Task: estimate the r2SCAN result for a Zn atom (bonded to 4 O; 3.96 Å from the defect) at an O vacancy (charge +2; the missing O was bonded to 1 In and 3 Zn; nearest metals Zn at 2.0 Å, Zn at 2.2 Å, Zn at 2.5 Å, In at 2.6 Å and In at 3.3 Å) in amorphous In-Zn oxide (In:Zn = 1:5) (remark: not checked against measurements; a learned potential made the glass; without the cell's charged background, about 0.2 eV higher per unit of positive charge; with the core hole its sign may differ).
Answer: initial-state Zn 1s core-level shift (CLS) from the mean Zn binding energy in the defect-free film 0.32 eV and Zn 1s binding energy shift without final-state effects, relative to the same atom in the absence of the defect 0.36 eV

Task: estimate the HSE06 result for an Al vacancy near the interface of a Si3N4 layer on the polar faces of Al0.25Ga0.75N (d = 3.2 Å from interface 1 on the Al0.25Ga0.75N side, metal-polar Al0.25Ga0.75N (0001) contacting Si3N4, 4×N coordination) (remark: one site in one model; the defect moves or rebonds away from this site).
Answer: spin-only total magnetic moment of the supercell, charge state -3 0.00 μB and closest N–N distance across the vacancy at charge -3 3.50 Å

Task: estimate the RPBE//rev-vdW-DF2 result for the SiHCl3* → SiHCl2* + Cl* elementary reaction on Si-terminated Mo3Si ((110) facet) with an Cl precoverage of 8.9 per nm² (A = 1.35 nm²) (remark: the saddle has no imaginary mode on a rigid slab; the surface itself rearranges; the layer rearranges into a higher form than its reference, and a lower one may exist; DFT didn't follow the whole path; the saddle is mainly another motion than the bond's breaking; the reactant is unbound in this method, so this means little).
Answer: forward barrier E_a,fwd, referenced to the adsorbed reactant 4.89 eV

Task: estimate the HSE06 ΔSCF on r2SCAN+rVV10 geometries result for an O atom (in AlClHO; bonded to H and Al; accepting an H bond from O) of the adsorbed product of the step O-AlCl2* + H2O → O-AlCl(OH)* + HCl (earlier: AlCl3 monomer binds at O-H and loses Cl as HCl) on hydroxyl-covered hexagonal La2O3(0001) bearing 10.0 OH groups per square nanometer (θ = 0.83 nm⁻²) (remark: not checked against measurements; one of several forms of this termination; the surface is metastable, as it has a lower form; the product may have lower forms; a little less sure, as it converged slowly).
Answer: O 1s BE shift from O with 2 bonded H neighbors in H2O vapor -4.32 eV

Q: What does PBEsol on r2SCAN geometries give for vacancy-assisted Zr migration in Pd2Si [P-62m, #189] (Pd-substitutional, in a pair with V_Pd, rich limits at Δμ_i = 0 or zero vacancy formation energy, whichever is reached first, without other compounds) (remark: the same calculation in r2SCAN missed its lab check; the whole cell distorts, so it may depend on the cell's size; diffusion in real samples may be far faster)?
A: The Q with thermal equilibrium vacancies (Pd-rich limit) is 3.13 eV and the Q with thermal equilibrium vacancies (Si-rich limit) is 1.98 eV.

Q: What does rev-vdW-DF2 give for the band of the C-H stretch of CH3 bonded to N (the higher in wavenumber of 2 such; 2 modes per cell) at the reacting site before the step SiMe3* → SiMe2* + Me* (earlier: SiMe3(NMe2) dissociates at its bond to NMe2) on bare Ir(111) (1.0 nm² cell) (remark: not checked against measurements)?
A: The out-of-plane IR intensity per cell is 20 km/mol.

Task: estimate the r2SCAN result for the V_O + 2H defect close to the HfO2/Si(001) interface (6.5 Å deep in a-HfO2 from interface 1 (top (001) surface of Si)) (remark: one site in one model; this method missed its lab check).
Answer: equilibrium O-H bond length, charge state +2 0.981 Å, harmonic O-H stretching-mode wavenumber (q = +2) 3456 cm-1, fundamental O-H stretch frequency (anharmonic), charge state +2 3201 cm-1, harmonic ν(O-D) at q = +2 2516 cm-1 and anharmonic O-D stretch wavenumber at charge state +2 2382 cm-1

Task: estimate the rev-vdW-DF2 result for H2 adsorbed on Mo(110) precovered with 1.8 CH2CHCHCH2 per nm² (1.12 nm² cell) (remark: this method missed its lab check on clean surfaces; the layer has a lower arrangement that the search missed).
Answer: ΔE_ads (negative for stable adsorption) -0.49 eV

Q: What does r2SCAN on HSE06 geometries give for Ni on the Sn site (NiSn) in cassiterite (O2Sn) (charge -1, spin 3/2, about D2h symmetry, nucleus: Sn with 6 O at 2.05 to 2.09 Å, 3.67 Å from the atom with the most spin, mean of 4 alike) (remark: the ground state is unsure)?
A: The net spin within the atom's Voronoi cell is 0.001 electrons.

Q: What does PBE0-D3(BJ)//ωB97X-D3(BJ) give for the gas-phase dissociative electron attachment e⁻ + Se(NH2)(NHtBu) → Se(NH2) + NHtBu⁻ (remark: not checked against measurements)?
A: The E_th (thermochemical, 0 K) is 1.50 eV.

Task: estimate the r2SCAN ΔSCF on r2SCAN+rVV10 geometries result for a surface Cu atom (bonded to H and 9 Cu, and to Al of the adsorbate; 0.1 Å above the adsorbate-free surface's top heavy atom; one of 2 alike) beside intact adsorbed AlH3(NEtMe2) on uncovered (111) face of copper (θ = 1.14 nm⁻²) (remark: its lab check passed, but had no case like this; at best metastable, as a reacted form is lower).
Answer: binding energy of the Cu 2p3/2 photoemission line (zero at the Fermi level, calibrated using one measured line) 933.25 eV, Cu 2p3/2 chemical shift referenced to the substrate's own Cu 2p3/2 line 0.45 eV, Cu 2p3/2 BE shift from the substrate line (initial-state part only) 0.63 eV and final-state component of the Cu 2p3/2 CLS (referenced to the substrate line) -0.18 eV

Q: What does HSE06 give for V_N–Mg_B pair in isolated 1L h-BN (remark: such sites, shapes and spins missed their lab check)?
A: The spin magnetic moment per supercell, charge state +1 is 1 μB, the Mg–N bond length to the nearest neighbor (q = +1) is 1.94 Å, the Bader charge on Mg (q = +1) is 1.67 e, the spin magnetic moment per supercell, charge state 0 is 0.0 μB, the Mg–N bond length to the nearest neighbor (q = 0) is 1.89 Å and the Bader charge on Mg (q = 0) is 1.66 e.